compound	case	theory	remark	result
Cu(111) (clean surface)	reaction Ru(EtCp)2 → C14H17Ru* + H* (by C-H scission; Ru(EtCp)2 = bis(ethylcyclopentadienyl)ruthenium) at a full inhibitor layer of pivalic acid (bound by tBuCOOH → C5H9O2* + ½ H2; 3.4 per nm²), 1.48 nm² supercell, gas pressure 10 Pa	transition-state theory on rev-vdW-DF2//r²SCAN+rVV10	not checked against measurements; an unconfirmed saddle; the inhibitors move aside, over an unknown barrier; with estimated vibrations	Arrhenius activation energy at 250 °C, relative to the adsorbed state 2.20 eV; log10(k/s⁻¹) from the adsorbed state at 250 °C -7.4; log10(k_−1/s⁻¹) for the reverse step at 250 °C 11.9; log10 of the probability of reaction per gas-surface collision at 250 °C -22.0
bare Ru(0001)	reaction HfCp(NMe2)3 → C11H22HfN3* + H* (by C-H scission; HfCp(NMe2)3 = (cyclopentadienyl)tris(dimethylamido)hafnium) at a full inhibitor layer of trichloro(propyl)silane (bound by Si(nPr)Cl3 → SiC3H7Cl* + 2 Cl*; 1.3 per nm²), less one molecule per cell,, 1.57 nm² cell, gas at 10 Pa	transition-state theory on r²SCAN+rVV10	not checked against measurements; the inhibitors move aside, over an unknown barrier; with estimated vibrations	Arrhenius activation energy at 250 °C, relative to the adsorbed state 0.40 eV; lg(A/s⁻¹) for the forward reaction of the adsorbed reactant, T = 250 °C 13.1; log10(k/s⁻¹) from the adsorbed state at 250 °C 9.3; log10(k_−1/s⁻¹) for the reverse step at 250 °C 3.9; log10 of the probability of reaction per gas-surface collision at 250 °C 0.0
amorphous Si3N4 with 4.3 F and 4.3 NH per nm²	reaction F* + BuSH → SBu* + HF (BuSH = butanethiol), 1.16 nm² cell, gas at 10 Pa	transition-state theory on ωB97M-V//r²SCAN+rVV10	r2SCAN+rVV10 missed its lab check on sticking probabilities; its edge-sharing tetrahedra may be unusually reactive; one patch of a glass that a learned potential made; the slab has a lower form	Arrhenius activation energy at 250 °C, relative to the adsorbed state 1.95 eV; log10(k/s⁻¹) from the adsorbed state at 250 °C -7.5; log10(k_−1/s⁻¹) for the reverse step at 250 °C 3.9; log10 of the probability of reaction per gas-surface collision at 250 °C -17.9
amorphous SiO2 with 4.1 OH per nm²	reaction [C2H3O2]* + Ru(dmbd)(CO)3 → [C2H3O2]Ru(dmbd)(CO)2* + CO (Ru(dmbd)(CO)3 = tricarbonyl(2,3-dimethylbutadiene)ruthenium) at a full inhibitor layer of acetic acid (bound by AcOH + OH* → C2H3O2* + H2O; 3.4 per nm²), less one molecule per cell,, 1.45 nm² cell, gas at 10 Pa	transition-state theory on ωB97M-V//r²SCAN+rVV10	not checked against measurements; an unconfirmed saddle; one patch of a glass that a learned potential made; the slab has a lower form; with estimated vibrations	Arrhenius activation energy at 250 °C, relative to the adsorbed state 1.73 eV; log10(k/s⁻¹) from the adsorbed state at 250 °C -2.7; log10(k_−1/s⁻¹) for the reverse step at 250 °C 6.5; log10 of the probability of reaction per gas-surface collision at 250 °C -14.7
amorphous HfO2 film surface with an areal OH density of 6.7/nm²	reaction [C5HF6O2]* + HfCp(NMe2)3 → NMe2* + [C5HF6O2]Hf(C5H5)(NMe2)2* (HfCp(NMe2)3 = (cyclopentadienyl)tris(dimethylamido)hafnium) at a full inhibitor layer of hexafluoroacetylacetone (enol) (bound by Hhfac + OH* → C5HO2F6* + H2O; 2.5 per nm²), 1.19 nm² supercell, gas pressure 10 Pa	transition-state theory on HSE06-D3(BJ)//r²SCAN+rVV10	not checked against measurements; from a constrained structure, not a true saddle; one patch of a glass that a learned potential made; with estimated vibrations	Arrhenius activation energy at 250 °C, relative to the adsorbed state 4.63 eV; log10(k/s⁻¹) from the adsorbed state at 250 °C -36.5; log10 of the probability of reaction per gas-surface collision at 250 °C -50.8
amorphous Al2O3 with 7.2 OH per nm²	reaction [CH3O3S]* + Mo(CO)6 → [CH3O3S]Mo(CO)5* + CO at a full inhibitor layer of methanesulfonic acid (bound by MeSO3H + OH* → CH3SO3* + H2O; 3.6 per nm²), less one molecule per cell,, 1.11 nm² cell, gas at 10 Pa	transition-state theory on HSE06-D3(BJ)//r²SCAN+rVV10	not checked against measurements; one patch of a glass that a learned potential made; the slab has a lower form; with estimated vibrations	Arrhenius activation energy at 250 °C, relative to the adsorbed state 1.43 eV; log10(k/s⁻¹) from the adsorbed state at 250 °C -0.9; log10(k_−1/s⁻¹) for the reverse step at 250 °C 7.9; log10 of the probability of reaction per gas-surface collision at 250 °C -11.1
clean TiN(100) surface	reaction WF6 → WF5* + F*, 1.16 nm² supercell, gas pressure 10 Pa	transition-state theory on rev-vdW-DF2//r²SCAN+rVV10	this method missed its lab check on sticking probabilities; the path was followed in a higher electronic state	Arrhenius activation energy at 250 °C, relative to the adsorbed state 0.58 eV; log10(k/s⁻¹) from the adsorbed state at 250 °C 7.6; log10(k_−1/s⁻¹) for the reverse step at 250 °C -4.5; log10 of the probability of reaction per gas-surface collision at 250 °C 0.0
Mo(110) (clean surface)	reaction HfCl4 → HfCl3* + Cl* at a full inhibitor layer of aniline (bound by aniline → C6H6N* + ½ H2; 2.6 per nm²), 1.54 nm² supercell, gas pressure 10 Pa	transition-state theory on rev-vdW-DF2//r²SCAN+rVV10	not checked against measurements; an unconfirmed saddle; the inhibitors move aside, over an unknown barrier; with estimated vibrations	Arrhenius activation energy at 250 °C, relative to the adsorbed state 1.02 eV; log10(k/s⁻¹) from the adsorbed state at 250 °C 3.3; log10(k_−1/s⁻¹) for the reverse step at 250 °C 5.4; log10 of the forward rate per site in s⁻¹ at 250 °C, ignoring the reverse reaction -5.6